DFT results

formula  functional  lattice energy (U) [kJ/mol]  molar vol. [cm³/mol]
CHBr2(CN) system under study  Quantum ESPRESSO (B86bPBE-XDM)  59.5  70.1
CBrI(CN)2 system under study  Ours   (rVV10)  93.7  94.8